surface decomposition of SiHI₂* to SiI₂* + H* on the Si termination of tetragonal-phase MoSi₂(112)
functional: rev-vdW-DF2
remark: not checked against measurements; a pose with a barely broken bond is lower
reaction energy (each species adsorbed separately): -0.35 eV

otherwise adsorbate-free Si(001) 2×1 surface with one C atom in the subsurface directly under the adsorption site, reaction SiH2Cl* → SiHCl* + H* (decomposition of an adsorbed fragment; the group's H moves to a surface Si atom that is three or more bonds from its site, and its Si atom bonds to a surface Si atom that is two bonds from its site) at the two atoms of one dimer (Si-SiH2Cl and Si-Cl), 2.36 nm² surface cell
functional: rev-vdW-DF2//r2SCAN+rVV10
remark: not checked against measurements; other bonds change too
reaction energy: -1.00 eV

SiH₄* + Cl* -> SiH₃* + HCl* on Ni/Si-terminated NiSi (111)
functional: optB88-vdW//rev-vdW-DF2
remark: not checked against measurements
reaction energy (each species adsorbed separately): 0.73 eV

elementary step SiH₃OC(CH₃)(CHC(CH₃)(O))* → SiH₂OC(CH₃)(CHC(CH₃)(O))* + H* over the Mo(321) slab
functional: RPBE//rev-vdW-DF2
remark: not checked against measurements; a lower, chelated state may have been missed
reaction energy (each species adsorbed separately): -0.82 eV

a-HfO₂ slab with 6.7 surface OH per nm², reaction O-H* + HfI4 → O-HfI3* + HI at a full inhibitor layer of acetylacetone (enol) (bound by Hacac + OH* → C5H7O2* + H2O; 3.3 per nm²), 1.19 nm² supercell
functional: ωB97M-V//r2SCAN+rVV10
remark: not checked against measurements; a surface atom is drawn up, over an unknown barrier; one patch of a glass that a learned potential made
reaction energy (from the separated reactants to the adsorbed products): -0.06 eV
reaction energy (from the separated reactants to the separated products): 0.26 eV

the reaction Rh(C2H4)* → Rh* + C2H4* on Rh(111)
functional: RPBE//rev-vdW-DF2
remark: this method puts whole depositions too far uphill
reaction energy (each species adsorbed separately): 0.61 eV

the reaction Ir(C2H5)F5* → Ir(C2H4)F5* + H* on Al/Ir-terminated IrAl(110)
functional: RPBE//rev-vdW-DF2
remark: this method puts whole depositions too far uphill
reaction energy (each species adsorbed separately): -0.28 eV

clean TiN (100) facet, reaction RuO4 → RuO3* + O* at a full inhibitor layer of trimethoxy(propyl)silane (bound by Si(nPr)(OMe)3 → SiC5H13O2* + CH3O*; 1.7 per nm²), less one molecule per cell,, 1.78 nm² supercell
functional: r2SCAN+rVV10
remark: not checked against measurements; its electronic state is in doubt; other bonds change too
reaction energy (from the separated reactants to the adsorbed products): -9.27 eV